Simulation summary

Task: estimate the GGA-PBEsol result for Nb on the Hf site in Hf$_{4}$InSn (space group P4/mcc) (1 out of 16).
Answer: D(E) averaged from about 0.4 eV below to about 0.4 eV above E$_{F}$ 0.673 states/eV per atom

Task: estimate the WC result for V$_{4}$AgGaC$_{2}$ (space group P$\bar{6}$m2) (remark: doubtful: it includes the strain energy of another functional's geometry).
Answer: enthalpy of formation -0.46 eV/atom

Q: What does r2SCAN meta-GGA give for Mo$_{3}$W$_{5}$Cr (space group Imm2)?
A: The enthalpy of formation is 0.06 eV/atom.

Task: estimate the r2SCAN meta-GGA result for a K$_{2}$ZrF$_{6}$(110) slab (space group C2/c) (11.3 Å slab).
Answer: surface energy 0.35 J/m^2

Task: estimate the GGA-PBEsol result for an ordered Zr$_{0.5}$Ti$_{1.5}$VC$_{3}$(100) slab (space group C2/m) (13.7 Å slab).
Answer: surface energy 3.72 J/m^2

Q: What does r2SCAN meta-GGA give for an orthorhombic SrNbO$_{3}$(100) slab (5.7 Å slab)?
A: The average nearest-neighbor distance ⟨d$_{NN}$⟩ is 2.042 Å, the vertical distance between the film's topmost and bottommost nuclei is 4.776 Å and the shortest nearest-neighbor distance is 1.833 Å.

Task: estimate the r2SCAN meta-GGA result for Al on the Ge site (site 2 of 2) in Y$_{8}$Ge$_{5}$S (space group I$\bar{4}$) (1 out of 10).
Answer: lattice parameter a 8.761 Å, c 8.891 Å, average nearest-neighbor distance at the 8-coordinate dopant site 3.083 Å and volumetric strain based on volume per atom 0.945 %

Q: What does GGA-PBEsol give for BaAgO$_{2}$ (space group P4/mmm)?
A: The D(E) averaged from about 0.4 eV below to about 0.4 eV above E$_{F}$ is 0.230 states/eV per atom.

Task: estimate the r2SCAN meta-GGA result for a neutral vacant S site (site 1 of 3) in a sheet of AgP$_{2}$VS$_{6}$ (20-atom simulation cell) (remark: not the ground state).
Answer: D(E) averaged from about 0.4 eV below to about 0.4 eV above E$_{F}$ 0.181 states/eV per atom, DOS spin polarization near E$_{F}$ 72.80 %, total magnetic moment per cell 4 μ_B and largest atomic spin magnetic moment 1.887 μ_B

Q: What does r2SCAN meta-GGA give for Ga$_{6}$N$_{3}$P$_{2}$As (space group Pm)?
A: The lattice parameter a is 6.156 Å, the unit cell dimension b is 3.547 Å and the c is 8.604 Å.

Q: What does GGA-PBEsol give for Br on the Cl site (2-fold site) in H$_{8}$CdCuO$_{4}$Cl$_{4}$ (space group P$\bar{1}$) (1 out of 12) (remark: doubtful)?
A: The substitution energy is 0.30 eV.

Task: estimate the TASK result for a neutral vacant Sn site in PdSnSe$_{3}$ (space group C2/m) (30-atom simulation cell) (remark: doubtful).
Answer: total magnetic moment per cell 2 μ_B

Q: What does GGA-PBEsol give for Mn4CoNiAl2 (space group P-4m2) (remark: doubtful)?
A: The magnetic moment is 0.46 μB/atom.

Q: What does rev-vdW-DF2 give for a 2D sheet of SnZnSSe (space group R3m) (thickness of 2 layers) (remark: doubtful)?
A: The ionization potential (IP) is 5.44 eV.

Task: estimate the PET-OMat-S (machine-learned potential) result for IrCu (space group C2/m).
Answer: bulk modulus 216 GPa

Task: estimate the GGA-PBEsol result for Cl substituting for F (4-fold site) in NaF3 (space group R-3m) (1 in 24).
Answer: substitution energy 0.66 eV

Q: What does GGA-PBEsol give for a CaCo$_{4}$In$_{6}$(001) slab (space group I$\bar{4}$2m) (4.8 Å slab)?
A: The surface energy is 1.32 J/m^2.

Q: What does DFT-LDA give for a Rh$_{2}$NiAl(110) slab (space group Fm$\bar{3}$m) (8.3 Å slab) (remark: doubtful: it includes the strain energy of another functional's geometry)?
A: The surface energy is 2.51 J/m^2.

Q: What does GGA-PBEsol give for a Pt$_{3}$Au(110) slab (space group Pmmm) (11.4 Å slab)?
A: The surface energy is 1.64 J/m^2.

Task: estimate the HISS result for K2CuNbSe4 (space group Fddd).
Answer: theoretical E$_{g}$^dir 2.981 eV

Q: What does r2SCAN meta-GGA give for a neutral Ir-on-Ge antisite (site 3 of 3) in Ir5Ge7 (space group I4mm) (36-atom cell, Ge-rich)?
A: The defect formation enthalpy ΔH$_{f}$ is 2.04 eV.

Task: estimate the HSE06 hybrid DFT result for a BaAgBiSe$_{3}$(010) slab (space group P2$_{1}$/m) (4.3 Å slab).
Answer: electron affinity χ 2.75 eV

Task: estimate the HISS result for the (010) surface of ScInAlN3 (space group C2/c) (9.3 Å film) (remark: doubtful: it includes the strain energy of another functional's geometry).
Answer: surface energy 2.49 J/m^2

Q: What does r2SCAN meta-GGA give for LiAgAl$_{2}$Se$_{4}$ (space group I$\bar{4}$)?
A: The bulk modulus is 49 GPa.

Q: What does HSE06+D3(BJ) give for Br substituting for Te (site 2 of 2) in TaTe2H (space group R3m) (1 in 32) (remark: doubtful)?
A: The substitution energy is 0.90 eV.

Task: estimate the r2SCAN meta-GGA result for Re substituting for Fe in L12 Ni3Fe (space group Pm-3m) (1 in 8).
Answer: D(E) averaged from about 0.4 eV below to about 0.4 eV above E$_{F}$ 0.675 states/eV per atom, DOS spin polarization near E$_{F}$ -45.35 %, total magnetic moment per cell 38.89 μ_B and largest atomic spin magnetic moment 3.283 μ_B

Task: estimate the HSE06 hybrid DFT result for a Co$_{6}$BSn$_{2}$(111) slab (space group Fm$\bar{3}$m) (8.6 Å slab) (remark: doubtful: it includes the strain energy of another functional's geometry).
Answer: surface energy -0.40 J/m^2

Q: What does optB88-vdW give for a TiCo(100) slab (space group Pnma) (10.4 Å slab)?
A: The D(E) averaged from about 0.2 eV below to about 0.2 eV above E$_{F}$ is 0.860 states/eV per atom.

Q: What does r2SCAN+D3(BJ)-ATM give for Ca$_{4}$IrO$_{6}$ (space group R$\bar{3}$c) (remark: doubtful: the cell's symmetry or starting geometry may have kept it from a lower structure)?
A: The theoretical width of the largest electronic gap close to E$_{F}$ is 2.785 eV.

Q: What does r2SCAN meta-GGA give for La2PdZnAs2O2 (space group P-4m2)?
A: The D(E) averaged from about 0.4 eV below to about 0.4 eV above E$_{F}$ is 0.377 states/eV per atom.

Task: estimate the r2SCAN+D3(BJ) result for Ta2ZnBrCl5 (space group Cm) (remark: doubtful: the average over energy may be far from the value at the Fermi level itself, and can even change the other way).
Answer: D(E) averaged from about 0.4 eV below to about 0.4 eV above E$_{F}$ 0.236 states/eV per atom

Q: What does r2SCAN meta-GGA give for Sn on the Sb site (site 4 of 4) in Al$_{3}$PSb$_{2}$ (space group Pm) (1 out of 16)?
A: The lattice parameter a is 7.326 Å, the unit cell dimension b is 4.155 Å, the c is 10.31 Å, the average nearest-neighbor distance at the 4-coordinate dopant site is 2.642 Å and the volumetric strain based on volume per atom is 0.044 %.